Calculated properties

* otherwise H-covered AlN(0001), reaction GaCl(g) + NH2* → NH(GaHCl)* (insertion in a surface bond) at a surface Al atom, H on three top atoms in four, a neighbouring Al bears H, 1.00 nm² cell: ωB97M-V//r2SCAN+rVV10 (remark: not checked against measurements; other bonds change too; the surface rearranged as it relaxed) energy of reaction, from isolated reactants to product -1.65 eV
* monoclinic hafnium oxide, complex formed by an In dopant on a Hf site and a H interstitial defect (In_Hf–H_i), charge -1, spin 1/2, about C1 symmetry, nucleus: Hf with 7 O at 2.07 to 2.25 Å, 3.2 Å from the atom with the most spin: DD-PBE0 on HSE06 geometries (remark: hardly checked against measurements for such a metal; this charge is never the stable one; the orbital term is left out, and may be large; the isotropic part lacks core polarization) Hf-177 isotropic HFCC -17.2 MHz, axial part (A∥ − A_iso)/2 of the ¹⁷⁷Hf hyperfine tensor 5.86 MHz
* near-surface C diffusion into the Si-terminated ZrSi2(021) slab, axes c < a < b, 1.6 C atoms/nm², from its most stable site up to 2.58 Å deep to that 2.58 to 5.16 Å deep: rev-vdW-DF2 (remark: not checked against measurements; a host atom moved far off its site) overall classical barrier height (ZPE excluded) 2.23 eV, ΔZPE‡ -0.01 eV, rate prefactor ν at 300 °C 5.6e+12 s⁻¹
* wurtzite zinc oxide, complex formed by a Cu dopant on a Zn site and a Sn dopant on a Zn site (CuZn–SnZn), lowest-energy configuration for each charge state: DD-r2SCAN (remark: not checked against measurements) lowest eigenvalue of the elastic dipole tensor in charge state +2, with the Fermi level at the VBM (positive for lattice expansion) 9.2 eV, second-largest principal value of the elastic dipole tensor Pij at q = +2 with the Fermi level at the valence band edge (positive sign for expansion) 12.1 eV, largest principal value of the elastic dipole tensor in charge state +2 with the Fermi level at the VBM (positive for lattice expansion) 13.2 eV